DFT results

MACE-MPA-0 (machine-learned potential) predicts that ordered Hg₀.₂₅Zn₀.₇₅Te (Cm) has a wavenumber of the lowest-lying optical phonon at the Brillouin zone centre (negative if imaginary) of 27.66 cm^-1. PET-OMat-S (machine-learned potential) gives MgCuP (P6̄2m) a wavenumber of the lowest-lying optical phonon at the Brillouin zone centre (negative if imaginary) of 81.05 cm^-1. EAM (force field) predicts that TiTaW₄ (Cmmm) has a wavenumber of the lowest-lying optical phonon at the Brillouin zone centre (negative if imaginary) of 111.2 cm^-1. PBEsol gives Sc₂SbSe (R3̄m) a wavenumber of the lowest-lying optical phonon at the Brillouin zone centre (negative if imaginary) of 143.6 cm^-1. PET-OMat-S (machine-learned potential) predicts that HfCoSi₃ (Cmmm) has a wavenumber of the lowest-lying optical phonon at the Brillouin zone centre (negative if imaginary) of 81.02 cm^-1. EAM (force field) predicts that Co₃PtCu₃ (R3m) has a wavenumber of the lowest-lying optical phonon at the Brillouin zone centre (negative if imaginary) of 40.45 cm^-1. PBEsol gives V₂W (P6₃/mmc) a wavenumber of the lowest-lying optical phonon at the Brillouin zone centre (negative if imaginary) of 98.39 cm^-1. MACE-MPA-0 (machine-learned potential) predicts that Cr₂CoC (Pnma) has a wavenumber of the lowest-lying optical phonon at the Brillouin zone centre (negative if imaginary) of 113.3 cm^-1. PBEsol gives Ru₂Co₂NiAl₅ (Amm2) a wavenumber of the lowest-lying optical phonon at the Brillouin zone centre (negative if imaginary) of 111.4 cm^-1. rVV10 predicts that In₃Ga₃S₂Te₄ (Cm) has a wavenumber of the lowest-lying optical phonon at the Brillouin zone centre (negative if imaginary) of 34.28 cm^-1. MACE-MPA-0 (machine-learned potential) gives Au₅Zn₂Ga₂ (C2/m) a wavenumber of the lowest-lying optical phonon at the Brillouin zone centre (negative if imaginary) of 35.72 cm^-1. PET-OMat-S (machine-learned potential) gives IrPdCuGa (F4̄3m) a wavenumber of the lowest-lying optical phonon at the Brillouin zone centre (negative if imaginary) of 140.5 cm^-1. PBEsol gives Pt₄GaSn (P4/mmm) a wavenumber of the lowest-lying optical phonon at the Brillouin zone centre (negative if imaginary) of 77.42 cm^-1. EAM (force field) gives Au₂Cu₁₃ (P1̄) a wavenumber of the lowest-lying optical phonon at the Brillouin zone centre (negative if imaginary) of 83.41 cm^-1. SevenNet-l3i5 (machine-learned potential) gives Hf₄FeSi (P4/mcc) a wavenumber of the lowest-lying optical phonon at the Brillouin zone centre (negative if imaginary) of 35.31 cm^-1. SevenNet-0 (machine-learned potential) predicts that FeBi₂SnO₆ (P2₁/c) has a wavenumber of the lowest-lying optical phonon at the Brillouin zone centre (negative if imaginary) of 46.86 cm^-1.